First-principles data

We ran r²SCAN on Te1 Y2 Zn2 (P6̄m2, #187) and found that its states at the Fermi level per eV per atom of its element (Y 4d) is 1.01, its states at the Fermi level per eV per atom of its element (Zn 3d) is 0.015, its states at the Fermi level per eV per atom of its element (Te 5s) is 0.009 and its states at the Fermi level per eV per atom of its element (Te 5p) is 0.050. When Ir1 Ru5 V2 (Amm2, #38) is calculated with r²SCAN, the states at the Fermi level per eV per atom of its element (V 3d) is 0.97, the states at the Fermi level per eV per atom of its element (Ru 4d) is 0.98 and the states at the Fermi level per eV per atom of its element (Ir 5d) is 0.65. When Fe1 Ge2 Zr1 (Pbam, #55) is calculated with r²SCAN, the states at the Fermi level per eV per atom of its element (Zr 4d) is 0.50, the states at the Fermi level per eV per atom of its element (Fe 3d) is 0.83, the states at the Fermi level per eV per atom of its element (Ge 4s) is 0.031 and the states at the Fermi level per eV per atom of its element (Ge 4p) is 0.18. When tetragonal palladium oxide is calculated with r²SCAN, the states at the Fermi level per eV per atom of its element (Pd 4d) is 0.27 and the states at the Fermi level per eV per atom of its element (O 2p) is 0.069. When Hf2 S4 Sr1 (Cmcm, #63) is calculated with r²SCAN, the states at the Fermi level per eV per atom of its element (Sr 4d) is 0.046, the states at the Fermi level per eV per atom of its element (Hf 5d) is 0.76 and the states at the Fermi level per eV per atom of its element (S 3p) is 0.061. We ran r²SCAN on Cu2 La1 Sb1 Sn1 (P4/nmm, #129) and found that its states at the Fermi level per eV per atom of its element (La 5d) is 0.12, its states at the Fermi level per eV per atom of its element (La 4f) is 0.038, its states at the Fermi level per eV per atom of its element (Cu 3d) is 0.032, its states at the Fermi level per eV per atom of its element (Sn 5s) is 0.044, its states at the Fermi level per eV per atom of its element (Sn 5p) is 0.13 and its states at the Fermi level per eV per atom of its element (Sb 5s) is 0.003. When C3 Cr2 Y2 (C2/m, #12) is calculated with r²SCAN, the states at the Fermi level per eV per atom of its element (Y 4d) is 0.32, the states at the Fermi level per eV per atom of its element (Cr 3d) is 0.92 and the states at the Fermi level per eV per atom of its element (C 2p) is 0.083. When Au4 Gd3 Y1 (Pmm2, #25) is calculated with r²SCAN, the states at the Fermi level per eV per atom of its element (Gd 5d) is 0.89, the states at the Fermi level per eV per atom of its element (Gd 4f) is 0.060, the states at the Fermi level per eV per atom of its element (Y 4d) is 0.90 and the states at the Fermi level per eV per atom of its element (Au 5d) is 0.042. When Co9 Sc2 Ta1 (R3̄m, #166) is calculated with r²SCAN, the states at the Fermi level per eV per atom of its element (Sc 3d) is 0.44, the states at the Fermi level per eV per atom of its element (Ta 5d) is 1.11 and the states at the Fermi level per eV per atom of its element (Co 3d) is 1.12. We ran r²SCAN on Cd1 Cr1 Mn1 S4 (Imma, #74) and found that its states at the Fermi level per eV per atom of its element (Cd 4d) is 0.010, its states at the Fermi level per eV per atom of its element (Mn 3d) is 0.53, its states at the Fermi level per eV per atom of its element (Cr 3d) is 0.085 and its states at the Fermi level per eV per atom of its element (S 3p) is 0.27. We ran r²SCAN on La2 Pt1 Rh3 Si4 (P4̄m2, #115) and found that its states at the Fermi level per eV per atom of its element (La 5d) is 0.67, its states at the Fermi level per eV per atom of its element (La 4f) is 0.071, its states at the Fermi level per eV per atom of its element (Rh 4d) is 0.51, its states at the Fermi level per eV per atom of its element (Pt 5d) is 0.32 and its states at the Fermi level per eV per atom of its element (Si 3p) is 0.40. We ran r²SCAN on Li3U2PuS6 (C2/m) and found that its states at the Fermi level per eV per atom of its element (U 6d) is 0.19, its states at the Fermi level per eV per atom of its element (U 5f) is 0.36, its states at the Fermi level per eV per atom of its element (Pu 6d) is 0.11, its states at the Fermi level per eV per atom of its element (Pu 5f) is 1.05 and its states at the Fermi level per eV per atom of its element (S 3p) is 0.033. We ran r²SCAN on Cu2 Rh1 Sn4 (R3̄m, #166) and found that its states at the Fermi level per eV per atom of its element (Rh 4d) is 0.49, its states at the Fermi level per eV per atom of its element (Cu 3d) is 0.12, its states at the Fermi level per eV per atom of its element (Sn 5s) is 0.074 and its states at the Fermi level per eV per atom of its element (Sn 5p) is 0.34. When C1 Sc6 Se2 (P2₁/c, #14) is calculated with r²SCAN, the states at the Fermi level per eV per atom of its element (Sc 3d) is 1.10, the states at the Fermi level per eV per atom of its element (C 2p) is 0.15 and the states at the Fermi level per eV per atom of its element (Se 4p) is 0.054. We ran r2SCAN+rVV10 on Se12 V7 (C2/m, #12) and found that its states at the Fermi level per eV per atom of its element (V 3d) is 0.61 and its states at the Fermi level per eV per atom of its element (Se 4p) is 0.091. We ran r2SCAN+U on Ni2 O6 Te1 (P4₂/mnm, #136) and found that its states at the Fermi level per eV per atom of its element (Ni 3d) is 0.23, its states at the Fermi level per eV per atom of its element (Te 5s) is 0.001, its states at the Fermi level per eV per atom of its element (Te 5p) is 0.014 and its states at the Fermi level per eV per atom of its element (O 2p) is 0.16. When Ag4Sb (I4/m) is calculated with r²SCAN, the states at the Fermi level per eV per atom of its element (Ag 4d) is 0.045, the states at the Fermi level per eV per atom of its element (Sb 5s) is 0.076 and the states at the Fermi level per eV per atom of its element (Sb 5p) is 0.52. When Ca4 Ni4 Sn3 (Cmcm, #63) is calculated with r²SCAN, the states at the Fermi level per eV per atom of its element (Ca 3d) is 0.23, the states at the Fermi level per eV per atom of its element (Ni 3d) is 0.61, the states at the Fermi level per eV per atom of its element (Sn 5s) is 0.022 and the states at the Fermi level per eV per atom of its element (Sn 5p) is 0.46. We ran r²SCAN on BaPd3Bi2 (C2/m) and found that its states at the Fermi level per eV per atom of its element (Ba 5d) is 0.37, its states at the Fermi level per eV per atom of its element (Pd 4d) is 0.36, its states at the Fermi level per eV per atom of its element (Bi 6s) is 0.031 and its states at the Fermi level per eV per atom of its element (Bi 6p) is 0.59. We ran r²SCAN on Li2IrO4 (C2/m) and found that its states at the Fermi level per eV per atom of its element (Ir 5d) is 0.61 and its states at the Fermi level per eV per atom of its element (O 2p) is 0.20. When Ca2 Ni3 (Cmce, #64) is calculated with r²SCAN, the states at the Fermi level per eV per atom of its element (Ca 3d) is 0.14 and the states at the Fermi level per eV per atom of its element (Ni 3d) is 0.56. We ran r²SCAN on Sb2 Sc6 Se3 Sn1 (C2/m, #12) and found that its states at the Fermi level per eV per atom of its element (Sc 3d) is 0.60, its states at the Fermi level per eV per atom of its element (Sn 5s) is 0.003, its states at the Fermi level per eV per atom of its element (Sn 5p) is 0.15, its states at the Fermi level per eV per atom of its element (Sb 5s) is 0.003, its states at the Fermi level per eV per atom of its element (Sb 5p) is 0.090 and its states at the Fermi level per eV per atom of its element (Se 4p) is 0.051. We ran r²SCAN on Mn6Fe2Co (P21/m) and found that its states at the Fermi level per eV per atom of its element (Mn 3d) is 0.35, its states at the Fermi level per eV per atom of its element (Fe 3d) is 0.62 and its states at the Fermi level per eV per atom of its element (Co 3d) is 0.34. When Ti5ZnBi3 (P63/mcm) is calculated with r²SCAN, the states at the Fermi level per eV per atom of its element (Ti 3d) is 0.77, the states at the Fermi level per eV per atom of its element (Zn 3d) is 0.015, the states at the Fermi level per eV per atom of its element (Bi 6s) is 0.010 and the states at the Fermi level per eV per atom of its element (Bi 6p) is 0.054. When Al1 Se4 V2 (Fd3̄m, #227) is calculated with r²SCAN, the states at the Fermi level per eV per atom of its element (Al 3p) is 0.041, the states at the Fermi level per eV per atom of its element (V 3d) is 2.12 and the states at the Fermi level per eV per atom of its element (Se 4p) is 0.22. We ran r2SCAN+rVV10 on La1 Sb2 Zn2 (P3̄m1, #164) and found that its states at the Fermi level per eV per atom of its element (La 5d) is 0.73, its states at the Fermi level per eV per atom of its element (La 4f) is 0.10, its states at the Fermi level per eV per atom of its element (Zn 3d) is 0.007, its states at the Fermi level per eV per atom of its element (Sb 5s) is 0.019 and its states at the Fermi level per eV per atom of its element (Sb 5p) is 0.17. We ran r2SCAN+rVV10 on Y8AgGe3Te4 (R-3m) and found that its states at the Fermi level per eV per atom of its element (Y 4d) is 0.68, its states at the Fermi level per eV per atom of its element (Ag 4d) is 0.062, its states at the Fermi level per eV per atom of its element (Ge 4s) is 0.002, its states at the Fermi level per eV per atom of its element (Ge 4p) is 0.13, its states at the Fermi level per eV per atom of its element (Te 5s) is 0.005 and its states at the Fermi level per eV per atom of its element (Te 5p) is 0.065. We ran r²SCAN on Cr2 V1 (I4/mmm, #139) and found that its states at the Fermi level per eV per atom of its element (V 3d) is 0.82 and its states at the Fermi level per eV per atom of its element (Cr 3d) is 0.39. We ran r²SCAN on B2 Fe2 Ta1 (P2₁/m, #11) and found that its states at the Fermi level per eV per atom of its element (Ta 5d) is 0.49, its states at the Fermi level per eV per atom of its element (Fe 3d) is 0.72 and its states at the Fermi level per eV per atom of its element (B 2p) is 0.15. When Ga4 Pd2 Sr3 (C2/m, #12) is calculated with r²SCAN, the states at the Fermi level per eV per atom of its element (Sr 4d) is 0.40, the states at the Fermi level per eV per atom of its element (Pd 4d) is 0.22, the states at the Fermi level per eV per atom of its element (Ga 4s) is 0.039 and the states at the Fermi level per eV per atom of its element (Ga 4p) is 0.73. We ran r²SCAN on Al1 La1 Mg2 Pt4 (R3̄m, #166) and found that its states at the Fermi level per eV per atom of its element (La 5d) is 0.58, its states at the Fermi level per eV per atom of its element (La 4f) is 0.096, its states at the Fermi level per eV per atom of its element (Pt 5d) is 0.19 and its states at the Fermi level per eV per atom of its element (Al 3p) is 0.43. When ordered Mg₀.₅Zn₁.₅Ag₃ (P2₁/m, #11) is calculated with r²SCAN, the states at the Fermi level per eV per atom of its element (Ag 4d) is 0.037 and the states at the Fermi level per eV per atom of its element (Zn 3d) is 0.005.